Simulation summary

In experiments on CdSe (F-43m), the band gap is 1.7 eV (sphalerite, 300 K, direct). According to HSE06 hybrid DFT, cubic CdSe in F-43m has a theoretical E_gap of 1.5 eV.